First-principles data

tetragonal Ca$_{3}$Mn$_{2}$Si$_{3}$O$_{12}$ [#88] by r2SCAN+U → Mn 3d orbital occupancy per atom 4.9, centroid of the occupied Mn 3d PDOS (E$_{VBM}$ = 0) -3.78 eV, Si 3p orbital occupancy per atom 0.9, centroid of the occupied Si 3p PDOS (E$_{VBM}$ = 0) -5.04 eV, O 2p orbital occupancy per atom 5.2, centroid of the occupied O 2p PDOS (E$_{VBM}$ = 0) -3.45 eV
rhombohedral SrBi$_{2}$O$_{4}$ [#166] by r2SCAN+rVV10 (remark: elastically unstable) → elastic tensor component C$_{11}$ 123 GPa, elastic tensor component C$_{12}$ 103 GPa, elastic tensor component C$_{13}$ 22.7 GPa, elastic tensor component C$_{33}$ 51.1 GPa, elastic tensor component C$_{44}$ -2.5 GPa, elastic tensor component C$_{14}$ -2.3 GPa
orthorhombic SrAg$_{2}$Ga [#62] by DFT (r2SCAN) → DOS(E$_{F}$) 0.32 per eV per atom
tetragonal Ta$_{4}$Nb$_{4}$W [#139] by DFT (r2SCAN) → average Bader volume of Ta 17.8 Å3, average Bader volume of Nb 17.2 Å3, average Bader volume of W 20.0 Å3